{"formula": "CrNbSe4", "sg": "Cmmm, no. 65", "xc": "DFT-PBEsol", "theoretical density [g/cm^3]": 5.966, "average nearest-neighbor distance [Å]": 2.458, "a [Å]": 8.465, "b [Å]": 8.610, "cell length c [Å]": 3.519, "average of the 3 shortest interatomic distances from the Se site [Å]": 2.493}
{"formula": "Ti2P4Te", "sg": "P-6m2, no. 187", "xc": "DFT-PBE", "theoretical density [g/cm^3]": 3.332, "average nearest-neighbor distance [Å]": 2.413, "a [Å]": 4.376, "cell length c [Å]": 10.44, "average of the 3 shortest interatomic distances from the Te site [Å]": 2.526}
{"formula": "zincblende AlP", "case": "+2.4% biaxial strain in the (110) plane", "xc": "DFT-PBE", "theoretical density [g/cm^3]": 2.222, "average nearest-neighbor distance [Å]": 2.401, "min. Al–1NN distance [Å]": 2.401, "maximum distance from Al to its first-shell neighbors [Å]": 2.429, "lattice strain Δd/d_0 of the (110) planes [%]": -1.317, "measured": "unstrained AlP (zincblende, F-43m): density = 2.42 g/cm³ (298 K)"}
{"formula": "In3B5N8", "sg": "P3m1", "xc": "PBE+D3(BJ)", "theoretical density [g/cm^3]": 4.628, "average nearest-neighbor distance [Å]": 1.810, "a [Å]": 2.649, "cell length c [Å]": 30.15, "avg. 1NN shell distance (In site) [Å]": 2.292}
{"formula": "NaCl-type SnS", "xc": "DFT-PBEsol", "theoretical density [g/cm^3]": 5.309, "average nearest-neighbor distance [Å]": 2.867, "a [Å]": 5.735, "minimum pair distance r_min around Sn sites [Å]": 2.867, "measured": "a = 5.8 Å (NaCl type, 298 K); SnS (orthorhombic, Pnma): density = 5.08 g/cm³"}
{"formula": "Mg2ScNbO6", "sg": "P4/mmm, no. 123", "xc": "DFT-r2SCAN", "theoretical density [g/cm^3]": 3.746, "average nearest-neighbor distance [Å]": 2.070, "a [Å]": 3.950, "cell length c [Å]": 8.025, "average of the 4 shortest interatomic distances from the Mg site [Å]": 2.474}
{"formula": "MnGeSSe", "sg": "Pmn21, no. 31", "xc": "rev-vdW-DF2", "theoretical density [g/cm^3]": 4.995, "average nearest-neighbor distance [Å]": 2.549, "a [Å]": 3.855, "b [Å]": 10.68, "cell length c [Å]": 3.853, "average of the 3 shortest interatomic distances from the Mn site [Å]": 2.606}
{"formula": "B2 PdAl", "case": "+0.5% biaxial strain in the (110) plane", "xc": "DFT-PBE", "theoretical density [g/cm^3]": 7.567, "average nearest-neighbor distance [Å]": 2.661, "min. Al–1NN distance [Å]": 2.661, "maximum distance from Al to its first-shell neighbors [Å]": 2.678, "lattice strain Δd/d_0 of the (110) planes [%]": -0.458, "measured": "unstrained PdAl (cubic, Pm-3m): density = 7.812 g/cm³ (phase stable above 1128 K, X-ray)"}